trigonal chromium diselenide (0001) (P3̄m1, #164) was studied in r2SCAN+rVV10, where its workfunction equals 6.10 eV. orthorhombic CuCdAlTe₃ (C222₁, #20) was studied in HSE06, where its calculated min. direct gap equals 1.89 eV, its calculated band gap in the presence of spin-orbit coupling equals 1.65 eV, its density equals 5.39 g/cm³ and its ΔE vs. competing phases equals 14 meV atom⁻¹. tetragonal ZrMnRh₂ (P4/mmm, #123) was studied in r²SCAN, where its highest magnetic moment on any atom equals 4.08 μ_B, its magnetisation μ0M equals 0.87 T, its absolute DOS spin polarization at EF equals 52 % and its energetic preference for ferromagnetism over the lowest-lying alternative ordering equals 9 meV per magnetic atom. The (0001) surface of PbI2 (P-3m1) was studied in r2SCAN+rVV10, where its χ (semilocal DFT) equals 3.70 eV and its semilocal ionization energy equals 6.16 eV. Within PBEsol, a dilute Nb impurity in orthorhombic ditungsten carbide is found to have a niobium heat of solution of -0.98 eV, a heat of solution of niobium at its solubility limit of -0.11 eV and a lattice volume change per dissolved niobium atom of 1.6 Å^3. Within r2SCAN+rVV10, orthorhombic thorium digermanide (130) (Cmmm, #65) is found to have a surface energy of 1.22 J/m2. Within r²SCAN, Ta44MnB90 (C2/m) is found to have a formation energy per atom of -0.68 eV atom⁻¹. Within PBEsol, rhombohedral Sc₅N₄ (R3̄m, #166) is found to have a formation energy per atom of -1.87 eV atom⁻¹.